Calculated properties

DFT-HSE06 gives Au(Al) in cubic Ga7AlAs8 [F-43m] (an ordered alloy) (remark: a further charge may be stable) an upper limit of the stable charge-state range of 0.00 e and a minimum stable charge state of -2 e. DFT-HSE06 gives Ni(B) in monoclinic Al7BN8 [Cm] (an ordered alloy) (remark: this method missed its lab check) an upper limit of the stable charge-state range of 0.00 e and a minimum stable charge state of -2 e. DFT-HSE06 gives Li(i) in orthorhombic MgZnO2 [Pmc21] (an ordered alloy) (remark: a lower state may be missing; this method missed its lab check) an upper limit of the stable charge-state range of 1 e and a minimum stable charge state of 0.00 e. DD-RSH-CAM gives Nb on Li's site in ferroelectric LiTaO3 [R3c] (remark: a further charge may be stable) an upper limit of the stable charge-state range of 4 e and a minimum stable charge state of -2 e. r²SCAN with HSE06 band edges predicts that Pt(Mg) in MgAl2O4 spinel has an upper limit of the stable charge-state range of 3 e and a minimum stable charge state of -2 e. r²SCAN+rVV10 with HSE06 band edges gives B(Te) in cubic ZnTe (remark: a charge may not be stable) an upper limit of the stable charge-state range of 1 e. DFT-HSE06 gives Ti(B) in c-BAs (remark: this method missed its lab check) an upper limit of the stable charge-state range of 1 e and a minimum stable charge state of -1 e. r²SCAN+rVV10 with HSE06 band edges predicts that H(i) in tetragonal MgZnSe2 [P-4m2] (an ordered alloy) (remark: a lower state may be missing) has an upper limit of the stable charge-state range of 1 e and a minimum stable charge state of -1 e.